DFT results

formula; system; functional; remark; result
a-SiO2 with 4.1 F atoms/nm²; "etch step (*O)SiF3 + CHF3(g) → *OCHF2 + SiF4(g) (CHF3 breaking the last Si-O back bond; once the site has reacted with 2 HF), at the Si that starts bonded to F at 1.56, F at 1.57, F at 1.57 and O at 1.60 Å, whose 1.60 Å bond breaks, 1.45 nm² cell"; HSE06-D3(BJ)//r2SCAN+rVV10 with a ωB97M-V cluster correction; "r2SCAN+rVV10 missed its lab check on barriers; a lower path may exist; one patch of a glass that a learned potential made; one site of one small amorphous model; the surface is metastable, as it has a lower form"; "ΔE‡ relative to the adsorbed reactants 3.20 eV; E_TS (relative to separated reactants) 2.95 eV; E_a,rev (from adsorbed products) 3.10 eV; overall activation barrier including desorption (largest uphill energy difference from any state to a later one) 3.20 eV"
Ge(110), with one H on each top Ge atom; etch step (*Ge)(*GeH)2Ge(CH3) + H2O(g) → (*Ge)(*GeH)Ge(CH3)(OH) + *GeH2 (H2O breaking the Ge-Ge chain bond), 1.36 nm² cell; rev-vdW-DF2//r2SCAN+rVV10; "r2SCAN+rVV10 missed its lab check on barriers; a higher saddle may lie on the way; the saddle covers only part of the step"; "ΔE‡ relative to the adsorbed reactants 2.29 eV; E_TS (relative to separated reactants) 2.11 eV; E_a,rev 0.66 eV"